1. PrFeB4 (I4/mmm): DFT (r2SCAN) volume 10.9 Å³/atom
2. CsSc15In12Hf3Se36 (P2/m, no. 10), no spin: r2SCAN+rVV10 volume 27.7 Å³/atom
3. SmUN2 (R-3m): DFT (r2SCAN) volume 15.4 Å³/atom
4. LiCu4Mg5(SO4)5F5 (P-1, no. 2): DFT (r2SCAN) volume 11.6 Å³/atom
5. LiZnSi (lithium zinc silicide) (P-6m2, no. 187): DFT (r2SCAN) volume 15.2 Å³/atom
6. ReAu11Bi6Sb12Te6 (P-3, no. 147): DFT (r2SCAN) volume 26.4 Å³/atom
7. Ta3V2BeSi3 (tantalum vanadium beryllium silicide) (P6_3/mcm, no. 193): DFT (r2SCAN) volume 13.7 Å³/atom
8. SnGe3(SeO3)8 (R-3, no. 148): r2SCAN+rVV10 volume 13.4 Å³/atom